Calculated properties

Calculations on monoclinic copper manganese gallium selenide CuMnGaSe3 [Cm, no. 8] with r²SCAN+DMFT at 600 K yield a share of the density of states projected onto magnetic ions at the poorer gap edge in dynamical mean-field theory (0 if there is no gap or a wide band sets it) of 0.00 %.